vdW-DF-cx predicts that a freestanding sheet of ordered MoS0.5Se1.5 (uniaxial strain εxx = +3%, x ∥ shortest lattice vector) (remark: doubtful) has an E_vac − E_VBM of 5.46 eV. LDA predicts that a freestanding sheet of MgSn2O3 (uniaxial strain εxx = +4%, x ∥ shortest lattice vector) has an E_vac − E_VBM of 5.08 eV. HSE06 gives a freestanding sheet of ordered Ge0.5Sn0.5SSe an E_vac − E_VBM of 6.49 eV. r2SCAN predicts that a freestanding sheet of ordered WS1.5Se0.5 (uniaxial strain of +3% parallel to the shortest primitive vector, no Poisson relaxation) (remark: doubtful) has an E_vac − E_VBM of 5.54 eV. PBEsol gives a freestanding sheet of InTe (constrained to the InSe lattice) an E_vac − E_VBM of 5.04 eV. vdW-DF-cx gives a freestanding sheet of ordered BaSn0.5Ge0.5S2 (remark: doubtful) an E_vac − E_VBM of 2.42 eV. PBEsol gives a freestanding sheet of PbFI (ε_biax = -0.75% in plane) an E_vac − E_VBM of 6.48 eV. HSE06 predicts that a freestanding sheet of CdMnCl4 (uniaxially strained in-plane by -2%, normal to a shortest lattice vector) has an E_vac − E_VBM of 7.84 eV. HSEsol predicts that a freestanding sheet of BiSbSeTe2 (ε_biax = +4% in plane) (remark: doubtful) has an E_vac − E_VBM of 5.97 eV. PBE+D3 predicts that a freestanding sheet of ordered AlSe0.5S0.5 has an E_vac − E_VBM of 5.95 eV. PBEsol predicts that a sheet of BiSbSe2Te (-1% biaxial strain in its plane) has an E_vac − E_VBM of 5.51 eV. HSE06@PBE gives a freestanding sheet of ordered W0.5Mo0.5Se2 an E_vac − E_VBM of 5.33 eV. PBE predicts that a sheet of Bi2Te2Se (+3% biaxial strain in its plane) (remark: doubtful) has an E_vac − E_VBM of 6.05 eV. r2SCAN gives a freestanding sheet of CdI2 an E_vac − E_VBM of 6.70 eV. PBE gives a freestanding sheet of CrPS4 (ε_biax = -0.5% in plane) an E_vac − E_VBM of 5.76 eV. SCAN predicts that a freestanding sheet of ordered HfS0.5Se1.5 (ε_biax = +1.5% in plane) has an E_vac − E_VBM of 6.17 eV. HSE06@PBE gives a freestanding sheet of SnHfO3 an E_vac − E_VBM of 6.19 eV. HSE03 predicts that a sheet of SnGeSb4S8 has an E_vac − E_VBM of 5.68 eV. PBE predicts that a freestanding sheet of GeBiSbTe4 (remark: doubtful) has an E_vac − E_VBM of 5.21 eV. LDA gives a freestanding sheet of GeSb2Te4 (remark: doubtful) an E_vac − E_VBM of 4.69 eV. RPBE predicts that a freestanding sheet of In2SbI (remark: doubtful) has an E_vac − E_VBM of 3.72 eV. PBEsol predicts that a freestanding sheet of BiSb3Te6 has an E_vac − E_VBM of 5.04 eV. PBEsol predicts that a freestanding sheet of SnO (ε_biax = -0.8% in plane) has an E_vac − E_VBM of 5.44 eV. HSEsol gives a sheet of HfS2 (-2% uniaxial strain along a shortest lattice vector) an E_vac − E_VBM of 6.89 eV. r2SCAN predicts that a sheet of Al4Te2SeS (remark: doubtful) has an E_vac − E_VBM of 5.40 eV. r2SCAN predicts that a sheet of SnBrI (remark: doubtful) has an E_vac − E_VBM of 6.55 eV. PBEsol gives a freestanding sheet of WTe2 an E_vac − E_VBM of 4.76 eV. HSE06 predicts that a freestanding sheet of ZnH2O2 has an E_vac − E_VBM of 5.01 eV. r2SCAN predicts that a sheet of Mo2S3Se has an E_vac − E_VBM of 5.95 eV. PBE predicts that a freestanding sheet of WMo2S6 has an E_vac − E_VBM of 5.85 eV. r2SCAN gives a freestanding sheet of ordered As2S1.5Te1.5 an E_vac − E_VBM of 4.87 eV. PBE+D3(BJ) gives a freestanding sheet of ordered Sb2S1.5Se0.5Te (uniaxially strained in-plane by -1.2%, normal to a shortest lattice vector) (remark: doubtful) an E_vac − E_VBM of 5.09 eV.